{"compound": "magnesium platinum oxide MgPt₃O₆", "space_group": "R3", "method": "harmonic phonons in HSE06 (as a correction to r2SCAN's, with PBEsol+U's Born charges)", "root-mean-square displacement of Mg along one axis at 298 K by HSE06 [Å]": 0.08, "mean frequency of Mg's vibrations by HSE06 [cm⁻¹]": 283}